DFT results

DD-r2SCAN gives an indium monovacancy (V_{In}) in bixbyite diindium trioxide (global-minimum configuration found for each charge state) (remark: the supercell may bias an open shell's anisotropy; not checked against measurements) a lowest principal value of the elastic dipole (positive if it expands the crystal) (charge 0) of -3.1 eV, a middle principal value of the elastic dipole (positive if it expands the crystal) (charge 0) of 4.8 eV and a highest principal value of the elastic dipole (positive if it expands the crystal) (charge 0) of 7.2 eV. r2SCAN meta-GGA predicts that polar orthorhombic (Pca21) HfO₂ with Al on 6.25% of the cation sites and compensating vacancies on 1.56% of the O sites (ε_biax = 0%, (001) film, one Hf₃₀Al₂O₆₃ SQS, monodomain, axes: 1 long, 3 along P (P = 0 in fluorite)) (remark: not checked against measurements) has a piezoelectric constant e33 of -1.19 C/m², a piezoelectric constant e31 of -1.98 C/m², a piezoelectric constant e32 of -1.47 C/m², a piezoelectric constant e15 of -0.35 C/m² and a piezoelectric constant e24 of 0.86 C/m². r2SCAN meta-GGA predicts that Mn-doped Σ9 (221)[11̄0] symmetric tilt grain boundary of fcc Ir (1 solute atom per 0.89 nm²) (remark: only its sign was checked against measurements) has a Rice-Wang change in the work of separation per solute atom (negative if embrittling) (solute at its most stable site on either fracture surface) of -0.44 eV and a change in the work of separation per area (solute at its most stable site on either fracture surface) of -0.08 J/m². ωB97M-V//ωB97X-D3(BJ) predicts that gaseous Si(iPr)F2 (name: difluoro(isopropyl)silicon) has a change in the cation's energy on relaxing from the neutral's geometry of -1.14 eV and a change in the anion's energy on relaxing from the neutral's geometry of -0.63 eV. LDA + Landauer transport predicts that a junction of two B20-phase CoSi(001) electrodes separated by a layer of O with an areal density of 7.8 atoms nm⁻² (stacking from bottom to top, close-packed rows parallel) (remark: the same calculation in r2SCAN missed its lab check on sharp joins of pure metals; an idealized interface; sensitive to the cell, as the crystal has few channels; its magnetic state is unsure; a lower structure may exist) has a specific resistance of one spin channel alone (spin up) of 54.9 fΩ m² and a specific resistance of one spin channel alone (spin down) of 68.2 fΩ m². PBEsol (partly with r2SCAN force constants) + T-matrix and Boltzmann transport predicts that an antimony-for-aluminum substitution (Sb_{Al}) in corundum (aluminum(III) oxide) (uncharged defects at 1E20/cm3, mean over crystal directions) (remark: the same calculation in r2SCAN missed its lab check; may not be converged in the phonon mesh) has a reduction of the lattice thermal conductivity at 300 K of 31 % and an added thermal resistivity at 300 K of 13 m K/kW. LAK on r2SCAN geometries gives an O atom (bonded to 2 In and 1 Zn; 2.89 Å from the defect) at an O vacancy (charge +2; the missing O was bonded to 3 In and 1 Zn; nearest metals In at 2.1 Å, Zn at 2.5 Å, In at 2.6 Å, In at 2.6 Å and In at 3.5 Å) in amorphous oxide of In and Zn in the atomic ratio 1:1 (remark: such values missed their lab check; a learned potential made the glass; includes a lasting rearrangement of the glass) a quadrupole coupling C_Q of ¹⁷O of 5.46 MHz. PBE0-D3(BJ)//ωB97X-D3(BJ) predicts that gaseous P(NH2) (name: amidophosphorus) (remark: the singlet is spin-contaminated, so the true gap may differ much; a ground state's spin is unsure) has an electronic energy of the singlet relative to the triplet of 0.01 eV. DFT-LDA predicts that the polar Pca2₁ phase of ZrO₂ with 9.38 cat.% Sc and 9.38 cat.% V (cell and ions relaxed to zero stress, single Zr₂₆Sc₃V₃O₆₄ SQS cell) (remark: not checked against measurements) has a lattice constant a of 5.218 Å, a lattice constant b of 4.976 Å and a lattice constant c of 5.014 Å. r2SCAN ΔSCF gives a fluorine interstitial (Fᵢ) in 4H-carborundum (4H polytype, charge -1, atom: C with 4 Si at 1.84 to 1.94 Å and 1 F at 2.29 Å, 2.3 Å from the defect) (remark: such values missed their lab check) a core-level C 1s binding-energy shift (relative to the same site in the perfect crystal) of -0.82 eV, a core-level C 1s binding-energy shift (relative to the mean over C's sites in the perfect crystal) of -0.79 eV, an initial-state part of the C 1s shift (relative to the same site in the perfect crystal) of -0.82 eV and a final-state (screening) part of the C 1s shift (relative to the same site in the perfect crystal) of 0.00 eV. DFT (PBEsol) predicts that the band of the C-H stretch of CH3 bonded to N (the lower in wavenumber of 2 such; 2 modes per cell) at the reacting site after the step Ge-H* + SiMe3(NMe2) → Ge-NMe2* + SiHMe3 on hydrogen-terminated germanium (100)-(2×1) with one hydrogen atom at each end of every dimer (slab model with a cell area of 1.3 nm²) (remark: not checked against measurements; the product may have lower forms) has an infrared intensity (per cell, field normal to the surface) of 13 km/mol. HSE06 + transition-state theory with r2SCAN prefactors predicts that oxygen vacancy in amorphous In–Zn–O (In:Zn = 2:1) (168-atom model no. 3) (remark: a learned potential made the glass; not checked against measurements; corrected for the glass's own relaxation; a lower path may be missing) has an activation energy of the defect's diffusivity (charge +2, 100 to 400 °C) of 1.20 eV and a log10 of the diffusivity's Arrhenius prefactor in cm²/s (charge +2, 100 to 400 °C) of -0.4. optB88-vdW//rev-vdW-DF2 gives an adlayer of atomic O on Al/Co-terminated CoAl(110) (0.91 nm² cell) (remark: not checked against measurements; the surface itself rearranges; at best metastable in rev-vdW-DF2; lies above a mixture of thinner and denser layers in rev-vdW-DF2) a mean formation energy per adsorbate (14.3 per nm², against O2(g)) of -3.32 eV. ωB97X-D3(BJ) predicts that gaseous ZrCpMe (name: (cyclopentadienyl)(methyl)zirconium) has a shortest Zr-C distance (center to ligand) of 2.272 Å, a longest Zr-C distance (center to ligand) of 2.561 Å and a C-Zr-Cp angle of 170 degrees. LAK on r2SCAN geometries predicts that an In atom (neighbours O at 2.13, 2.15, 2.16, 2.19, 2.20 and 2.26 Å; nearest metal Zn at 2.90 Å; 5.13 Å from the defect) at an O vacancy holding one H (charge 0; as H on metal; the missing O was bonded to 1 In and 2 Ga; nearest metals In at 1.5 Å, Ga at 1.8 Å, Zn at 2.3 Å, Ga at 2.8 Å and Zn at 3.7 Å) in amorphous In-Ga-Zn oxide (In:Ga:Zn = 1:2:1) (remark: not checked against measurements; a learned potential made the glass; the isotropic part lacks core polarization; this form is never the stable one in HSE06) has an isotropic ¹¹⁵In hyperfine coupling of 40.4 MHz, a principal ¹¹⁵In hyperfine value (smallest in size) of 37.6 MHz, a principal ¹¹⁵In hyperfine value (middle in size) of 37.7 MHz and a principal ¹¹⁵In hyperfine value (largest in size) of 45.8 MHz. PW6B95-D3(BJ)//ωB97X-D3(BJ) gives the gas-phase ligand exchange Rh(C2H4)2Cp + Al(CH3)3 → Rh(C2H4)2(CH3) + Al(CH3)2Cp (remark: not checked against measurements) a transition-state enthalpy at 298 K (relative to the separated reactants, singlet path, step 2 of 2) of 68.7 kJ/mol.